First-principles data

LAK gives HfZr2VN4 (P4mm) a theoretical band gap of 0.00 eV.
HSE06@PBE predicts that AgNbS3 (R3c, No. 161) has a theoretical band gap of 1.09 eV.